{"compound": "TiPdZnIn intermetallic", "space_group": "#216", "method": "DFT-HSE06", "density of states N(E) averaged over approximately EF ± 0.2 eV [states/eV per atom]": 0.404, "⟨vF⟩ [10⁵ m/s]": 5.138}
{"compound": "HfTa3Si2 (hafnium tantalum silicide)", "space_group": "#42", "method": "DFT-HSE06", "density of states N(E) averaged over approximately EF ± 0.2 eV [states/eV per atom]": 0.436}
{"compound": "Ti2NiGa intermetallic", "space_group": "#123", "method": "DFT-r2SCAN", "density of states N(E) averaged over approximately EF ± 0.2 eV [states/eV per atom]": 0.937, "⟨vF⟩ [10⁵ m/s]": 2.610, "direction-averaged ωp [eV]": 4.072, "in-plane Drude plasma frequency [eV]": 3.958, "intraband plasma frequency ωp (E ∥ c) [eV]": 4.293, "direction-averaged ρλ [10⁻¹⁶ Ω m²]": 10.44}
{"compound": "PdAgO2 (palladium silver oxide)", "space_group": "#166", "method": "DFT-PBEsol", "density of states N(E) averaged over approximately EF ± 0.2 eV [states/eV per atom]": 0.675, "⟨vF⟩ [10⁵ m/s]": 2.734, "direction-averaged ωp [eV]": 3.927, "in-plane Drude plasma frequency [eV]": 4.214, "intraband plasma frequency ωp (E ∥ c) [eV]": 3.280, "direction-averaged ρλ [10⁻¹⁶ Ω m²]": 11.66}
{"compound": "Pt2AuCu intermetallic", "space_group": "#123", "method": "TPSS", "density of states N(E) averaged over approximately EF ± 0.2 eV [states/eV per atom]": 0.901, "⟨vF⟩ [10⁵ m/s]": 3.958}
{"compound": "Ti2TaNbC4 (titanium tantalum niobium carbide)", "space_group": "#99", "method": "OFR2", "density of states N(E) averaged over approximately EF ± 0.2 eV [states/eV per atom]": 0.267}
{"compound": "PdAu2Zn2 intermetallic", "space_group": "#166", "system": "-0.5% biaxial strain in the (0001) plane", "method": "DFT-PBEsol", "density of states N(E) averaged over approximately EF ± 0.2 eV [states/eV per atom]": 0.213, "ΔE vs. the undeformed cell [meV atom⁻¹]": 0.584, "mean biaxial stress (tension positive) [GPa]": -1.278}
{"compound": "Ti2AgB2 (titanium silver boride)", "space_group": "#65", "method": "DFT-HSE06", "density of states N(E) averaged over approximately EF ± 0.2 eV [states/eV per atom]": 0.316}